Calculated properties

We ran r²SCAN on an aluminum atom occupying a silicon lattice site complexed with an oxygen vacancy (AlSi–VO) in low quartz (silicon(IV) oxide) (overall spin moment 0 μB when the defect charge is +1, 1 μB when it is 0, metastable arrangement when it is 0) (remark: one charge is never the lowest (negative U); this method missed its lab check) and found that its E(1+/0) - E_VBM is 4.79 eV and its E_CBM - E(1+/0) is 1.82 eV.

We ran r2SCAN-D4/SMD//B3LYP-D4 on the H₂SO₅-driven aqueous oxidation of the Si-C bond of the cluster Si(OH)F₂-CH₂SiH₃, modelling SiC or SiCO (3 additional explicit water molecules, 1 M preassociated etchant, stepwise oxidation) (remark: this method missed its lab check; the change with temperature is unreliable) and found that its log10 of the Eyring rate constant per bond (s⁻¹) at 80 °C and 1 M preassociated etchant is -1.5 and its log10 of the Eyring rate constant per bond (s⁻¹) at 130 °C and 1 M preassociated etchant is -0.7.

We ran r2SCAN+rVV10//rev-vdW-DF2 on the reaction MoH2Cp2* → MoH2(cyclo[CCHCHCHCH])(Cp)* + H* on Mo(111) (remark: the same calculation in rev-vdW-DF2 missed its lab check; it probably has a faster way to split; only an estimate, as no saddle converged; further bonds break past the saddle) and found that its transition-state energy referenced to the vapor-phase reactant is -4.45 eV.

When a carbon atom occupying an oxygen lattice site complexed with a lanthanum atom occupying a hafnium lattice site (CO–LaHf) in monoclinic hafnium(IV) oxide (P2₁/c) (O site, CN = 3 (Hf), d_avg = 2.08 Å, M = 1 μB (q = +2), 2 μB (q = +1), metastable at q = +1) is calculated with HSE06 (remark: it has rearranged away from the named sites; one charge is never the lowest (negative U); the host also self-traps holes; such barriers missed their lab check, and real ones can be far lower), the Marcus barrier for valence-band hole capture by the +1 charge state is 2.06 eV.

We ran DD-r2SCAN + one-dimensional multiphonon theory with HSE06 coupling on a zinc atom occupying a zirconium lattice site (ZnZr) in monoclinic zirconium(IV) oxide (P2₁/c) (net magnetization 2 μB (q = +2), 1 μB (q = +1)) (remark: the same atoms are lower as another defect; one charge is never the lowest (negative U); the host also self-traps holes; from an extrapolated curve; such values missed their lab check badly, and real capture can be far faster) and found that its direct NMP hole capture cross section, 300 K, charge state +1 is 1.2e-16 cm².

When a C atom (bonded to H and 2 C; one of 3 alike) of intact adsorbed pyridine on Si(100)-(2×1), with one F on each dimer atom (coverage 0.85 per nm²) is calculated with PBEsol ΔSCF on r2SCAN+rVV10 geometries (remark: not checked against measurements; at best metastable, as a reacted form is lower; less sure, as electrons probably drifted into a level that the hole pulls down), the shift in C 1s binding energy relative to C with H and 2 C neighbours in gas-phase pyridine, averaged over 3 such atoms is 0.77 eV.

When a Ga atom (bonded to 4 O; 3.70 Å from the defect) at an O vacancy (charge 0; the missing O was bonded to 3 Zn; nearest metals Zn at 1.6 Å, Zn at 1.7 Å, Zn at 2.1 Å, Zn at 3.0 Å and Zn at 3.0 Å) in amorphous In-Ga-Zn-O (In:Ga:Zn = 1:1:4) is calculated with r²SCAN (remark: not checked against measurements; a learned potential made the glass; with the core hole its sign may differ), the initial-state Ga 1s core-level shift (CLS) from the mean Ga binding energy in the defect-free film is -0.06 eV and the Ga 1s BE shift (initial state only, same atom, defective minus pristine) is -0.04 eV.

When an In atom (neighbours O at 2.04, 2.07, 2.14, 2.18 and 2.38 Å; nearest metal Ga at 2.91 Å; 3.25 Å from the defect) at an O vacancy (charge +2; the missing O was bonded to 1 In and 2 Ga; nearest metals Ga at 2.1 Å, Ga at 2.4 Å, Ga at 2.8 Å, In at 3.2 Å and Ga at 3.4 Å) in amorphous In-Ga oxide (In:Ga = 1:2) is calculated with r²SCAN (remark: not checked against measurements; a learned potential made the glass; includes a lasting rearrangement of the glass; without the cell's charged background, about 0.2 eV higher per unit of positive charge; with the core hole its sign may differ), the initial-state In 1s core-level shift (CLS) from the mean In binding energy in the defect-free film is 0.41 eV and the In 1s BE shift (initial state only, same atom, defective minus pristine) is 0.32 eV.